VLiPO$_4$ (Cmcm) was studied in r2SCAN+U, where its net moment equals 0.00 μB per atom.

Within r²SCAN, dolomite-type MgSnB$_2$O$_6$ is found to have a net moment of 0.00 μB per atom.

Within r2SCAN+U, CaCo4O5 (Pna21) is found to have an energy of formation of -1.60 eV per atom.

Within a learned potential, on a structure that the potential relaxed and DFT didn't, Tc$_3$Sb (P6$_3$/mmc) is found to have a volume by a learned potential, on a structure that it relaxed and DFT didn't of 15.49 Å³ per atom, a formation energy by a learned potential, on a structure that it relaxed and DFT didn't of 0.224 eV per atom and an energy above rivals by a learned potential, on a structure that it relaxed and DFT didn't of 265 meV per atom.

Within GGA-PBE, CeGaSb2 (C2221) is found to have a volume of 26.9 Å³ per atom.

Within r²SCAN, Cu$_3$BaO$_4$ (Cmmm) is found to have a net moment of 0.00 μB per atom.

fluorite ThO$_2$ was studied in HSE, where its net moment equals 0.00 μB per atom.

Within r²SCAN, NiSr$_2$LiH$_6$ (Fm-3m) is found to have a net moment of 0.00 μB per atom.